{"formula": "Sc₃TaO₇", "sg": "C222₁, No. 20", "xc": "r2SCAN", "cell volume per atom [Å³ per atom]": 11.7}
{"formula": "Nb₃AsTe₃", "sg": "P6₃/m, No. 176", "xc": "r2SCAN", "cell volume per atom [Å³ per atom]": 24.4}